Simulation summary

monoclinic HfO2 [P21/c], C on O's site next to interstitial H, on the O site with 3 Hf neighbours at a mean 2.08 Å, net spin 0 μB at charge +1 and 1 μB at charge 0 by DD-r2SCAN (remark: it has rearranged away from the named sites; a lower electronic state was found; one charge is never the lowest (negative U); from an extrapolated curve; such values missed their lab check) → relaxation energy (charge 0, from the geometry of charge +1) 3.68 eV
low quartz (SiO₂), Re-on-Si substitution, spin-polarized, total moment 4 μB at charge state -1 and 3 μB at charge state -2, not the lowest-energy structure but a metastable one at charge state -2 by HSE06 hybrid DFT (remark: the spin is unsure; such values missed their lab check) → relaxation energy (charge -1, from the geometry of charge -2) 2.88 eV, relaxation energy (charge -2, from the geometry of charge -1) 1.23 eV
β-Si₃N₄, Ge-on-Si substitution, overall spin moment 1 μB when the defect charge is -1, 0 μB when it is -2 by DD-r2SCAN (remark: one charge is never the lowest (negative U); it has rearranged away from the named sites; such values missed their lab check) → relaxation energy (charge -1, from the geometry of charge -2) 1.79 eV, relaxation energy (charge -2, from the geometry of charge -1) 2.89 eV
4H-SiC, Ca-on-Si substitution, k configuration on the Si sublattice, M(q = +1) = 1 μ_B, M(q = 0) = 2 μ_B by HISS (remark: the spin is unsure; may be a broken-symmetry spin state; such values missed their lab check) → relaxation energy (charge +1, from the geometry of charge 0) 0.50 eV, Huang Rhys factor (charge +1, from the geometry of charge 0) 9.0, effective phonon energy (charge +1, along the +1/0 configuration coordinate) 50 meV, relaxation energy (charge 0, from the geometry of charge +1) 0.47 eV, Huang Rhys factor (charge 0, from the geometry of charge +1) 8.3, effective phonon energy (charge 0, along the +1/0 configuration coordinate) 50 meV